| crystal | space group | system | method | remark | oxygen-17 hyperfine interaction tensor eigenvalue closest to zero [MHz] | intermediate-magnitude principal value of the ¹⁷O hyperfine tensor [MHz] | largest-magnitude principal value of the ¹⁷O hyperfine tensor [MHz] | core contribution to the ¹⁷O Fermi contact term [MHz] |
|---|---|---|---|---|---|---|---|---|
| ferroelectric orthorhombic hafnium dioxide | - | (V_O + La_Hf) complex, charge 0, spin 1/2, on the O site with 3 Hf at a mean 2.10 Å, about C1 symmetry, nucleus: O with 4 Hf at 2.09 to 2.32 Å, 2.2 Å from the atom with the most spin | HSE06 hybrid DFT | the electron may be partly the host's own | -13.1 | -13.2 | -29.6 | 3.67 |
| α-Al2O3 | R-3c | Ta on Al's site, charge 0, spin 1, about C3 symmetry, nucleus: O with 3 Al at 1.84 to 2.01 Å and 1 Ta at 2.11 Å, 2.11 Å from the atom with the most spin, mean of 3 alike | HSE06 hybrid DFT | - | -0.44 | 1.88 | -3.69 | 0.77 |
| monoclinic ZrO2 | P21/c | Ge on Zr's site next to Sr on Zr's site, charge -1, spin 1/2, about C1 symmetry, nucleus: O with 1 Ge at 1.85 Å, 1 O at 2.12 Å, 1 Zr at 2.17 Å and 1 Sr at 2.54 Å, 2.12 Å from the atom with the most spin | HSE06 hybrid DFT | this charge is never the stable one | 10.6 | 11.9 | -222 | 67.1 |
| ordered Hf0.5Zr0.5O2 | Pc | (Sr_Hf + La_Zr) complex, polar orthorhombic phase, Hf and Zr in alternate (001) planes, charge 0, spin 1/2, about C1 symmetry, nucleus: O with 1 Zr at 2.03 Å, 1 Hf at 2.07 Å, 1 O at 2.26 Å and 1 La at 2.59 Å, 2.26 Å from the atom with the most spin | HSE06 hybrid DFT | the defect's images may have set the spin's place | 19.6 | 20.7 | -187 | 59.4 |